crystal, case, theory, remark, result
pair of neutral Ag and Pt atoms in vacuum, "unrestricted formalism, lowest electronic state obtained", scalar-relativistic MP2, unlike r2SCAN's, net number of unpaired spins (1.2 Å apart) 5
pair of neutral In and Xe atoms in vacuum, "unrestricted formalism, lowest electronic state obtained", scalar-relativistic MP2, unlike r2SCAN's, net number of unpaired spins (0.7 Å apart) 1
pair of neutral Cl and Y atoms in vacuum, "unrestricted formalism, lowest electronic state obtained", scalar-relativistic CCSD(T), unlike r2SCAN's, net number of unpaired spins (1 Å apart) 2; net number of unpaired spins (1.2 Å apart) 2; net number of unpaired spins (1.3 Å apart) 0.00
pair of neutral Zn and Cs atoms in vacuum, "unrestricted formalism, lowest electronic state obtained", scalar-relativistic r2SCAN, -, net number of unpaired spins (2.2 Å apart) 1; net number of unpaired spins (2.4 Å apart) 1; net number of unpaired spins (2.6 Å apart) 1; net number of unpaired spins (2.8 Å apart) 1; net number of unpaired spins (3 Å apart) 1; net number of unpaired spins (3.25 Å apart) 1
pair of neutral Ge and Ir atoms in vacuum, "unrestricted formalism, lowest electronic state obtained", scalar-relativistic r2SCAN, -, net number of unpaired spins (0.8 Å apart) 1; net number of unpaired spins (0.9 Å apart) 1; net number of unpaired spins (1 Å apart) 1; net number of unpaired spins (1.1 Å apart) 1; net number of unpaired spins (1.2 Å apart) 1; net number of unpaired spins (1.3 Å apart) 1
an isolated pair of neutral Ar and Cd atoms, "lowest electronic state found, spin-unrestricted", scalar-relativistic LDA, the basis may hold a barely bound electron too tightly; unlike r2SCAN's, net number of unpaired spins (0.45 Å apart) 2
pair of neutral Ti and Zr atoms in vacuum, "unrestricted formalism, lowest electronic state obtained", scalar-relativistic r2SCAN, -, net number of unpaired spins (1.8 Å apart) 2; net number of unpaired spins (2 Å apart) 2
pair of neutral He and Lu atoms in vacuum, "unrestricted formalism, lowest electronic state obtained", scalar-relativistic r2SCAN, -, net number of unpaired spins (2 Å apart) 1; net number of unpaired spins (2.2 Å apart) 1; net number of unpaired spins (2.4 Å apart) 1; net number of unpaired spins (2.6 Å apart) 1; net number of unpaired spins (2.8 Å apart) 1; net number of unpaired spins (3 Å apart) 1
pair of neutral N and Rb atoms in vacuum, "unrestricted formalism, lowest electronic state obtained", scalar-relativistic r2SCAN, -, net number of unpaired spins (0.6 Å apart) 0.00; net number of unpaired spins (0.7 Å apart) 0.00; net number of unpaired spins (0.8 Å apart) 0.00; net number of unpaired spins (0.9 Å apart) 0.00; net number of unpaired spins (1 Å apart) 0.00; net number of unpaired spins (1.1 Å apart) 0.00
pair of neutral Sr and Tl atoms in vacuum, "unrestricted formalism, lowest electronic state obtained", scalar-relativistic r2SCAN, -, net number of unpaired spins (0.8 Å apart) 1; net number of unpaired spins (0.9 Å apart) 1; net number of unpaired spins (1 Å apart) 1; net number of unpaired spins (1.1 Å apart) 1; net number of unpaired spins (1.2 Å apart) 1; net number of unpaired spins (1.3 Å apart) 1
pair of neutral Pd and Pb atoms in vacuum, "unrestricted formalism, lowest electronic state obtained", scalar-relativistic Hartree-Fock, unlike r2SCAN's, net number of unpaired spins (0.6 Å apart) 2; net number of unpaired spins (1.8 Å apart) 2; net number of unpaired spins (2 Å apart) 2; net number of unpaired spins (2.2 Å apart) 2; net number of unpaired spins (2.4 Å apart) 2
pair of neutral Ru and La atoms in vacuum, "unrestricted formalism, lowest electronic state obtained", scalar-relativistic LDA, unlike r2SCAN's, net number of unpaired spins (0.6 Å apart) 3; net number of unpaired spins (0.7 Å apart) 3
pair of neutral I and Re atoms in vacuum, "unrestricted formalism, lowest electronic state obtained", scalar-relativistic Hartree-Fock, unlike r2SCAN's, net number of unpaired spins (0.6 Å apart) 2; net number of unpaired spins (1.4 Å apart) 4; net number of unpaired spins (1.5 Å apart) 4; net number of unpaired spins (1.6 Å apart) 4; net number of unpaired spins (2.2 Å apart) 6
an isolated pair of neutral F and Os atoms, "lowest electronic state found, spin-unrestricted", scalar-relativistic r2SCAN, -, net number of unpaired spins (0.2 Å apart) 1; net number of unpaired spins (0.25 Å apart) 1; net number of unpaired spins (0.3 Å apart) 3; net number of unpaired spins (0.35 Å apart) 3; net number of unpaired spins (0.4 Å apart) 3; net number of unpaired spins (0.45 Å apart) 3
pair of neutral Mg and Se atoms in vacuum, "unrestricted formalism, lowest electronic state obtained", scalar-relativistic r2SCAN, -, net number of unpaired spins (1.8 Å apart) 0.00; net number of unpaired spins (2 Å apart) 0.00; net number of unpaired spins (2.2 Å apart) 0.00
pair of neutral He and Ba atoms in vacuum, "unrestricted formalism, lowest electronic state obtained", scalar-relativistic r2SCAN, -, net number of unpaired spins (0.4 Å apart) 0.00; net number of unpaired spins (0.45 Å apart) 0.00; net number of unpaired spins (0.7 Å apart) 2; net number of unpaired spins (0.8 Å apart) 2; net number of unpaired spins (0.9 Å apart) 2; net number of unpaired spins (1 Å apart) 2
pair of neutral Sb and Bi atoms in vacuum, "unrestricted formalism, lowest electronic state obtained", scalar-relativistic r2SCAN, -, net number of unpaired spins (1 Å apart) 0.00; net number of unpaired spins (1.1 Å apart) 0.00; net number of unpaired spins (1.2 Å apart) 0.00; net number of unpaired spins (1.3 Å apart) 0.00; net number of unpaired spins (1.4 Å apart) 0.00; net number of unpaired spins (1.5 Å apart) 0.00
pair of neutral Sb and I atoms in vacuum, "unrestricted formalism, lowest electronic state obtained", scalar-relativistic Hartree-Fock, unlike r2SCAN's, net number of unpaired spins (0.6 Å apart) 4
pair of neutral Xe and Cs atoms in vacuum, "unrestricted formalism, lowest electronic state obtained", scalar-relativistic CCSD(T), unlike r2SCAN's, net number of unpaired spins (1.6 Å apart) 1
pair of neutral P and In atoms in vacuum, "unrestricted formalism, lowest electronic state obtained", scalar-relativistic LDA, unlike r2SCAN's, net number of unpaired spins (2 Å apart) 0.00
pair of neutral Rb and Zr atoms in vacuum, "unrestricted formalism, lowest electronic state obtained", scalar-relativistic r2SCAN, "spin-contaminated, so the true ground state's may differ", net number of unpaired spins (1.5 Å apart) 3
pair of neutral W and Bi atoms in vacuum, "unrestricted formalism, lowest electronic state obtained", scalar-relativistic Hartree-Fock, unlike r2SCAN's, net number of unpaired spins (1.5 Å apart) 5; net number of unpaired spins (1.6 Å apart) 5
pair of neutral H and Re atoms in vacuum, "unrestricted formalism, lowest electronic state obtained", scalar-relativistic r2SCAN, -, net number of unpaired spins (1.3 Å apart) 4; net number of unpaired spins (1.4 Å apart) 4
pair of neutral Kr and Xe atoms in vacuum, "unrestricted formalism, lowest electronic state obtained", scalar-relativistic r2SCAN, -, net number of unpaired spins (0.3 Å apart) 2; net number of unpaired spins (0.35 Å apart) 2; net number of unpaired spins (0.4 Å apart) 0.00; net number of unpaired spins (0.45 Å apart) 2; net number of unpaired spins (0.5 Å apart) 2; net number of unpaired spins (0.6 Å apart) 4